DFT results

formula & space group & functional & formation energy [eV/atom] \\
\hline
orthorhombic La-Ru-Zn compound La$_{4}$RuZn & Cmmm & r2SCAN & -0.11 \\
hexagonal scandium ruthenium phosphide Sc$_{6}$RuP$_{2}$ & P-62m & PET-OMat-S (machine-learned potential) & -0.84 \\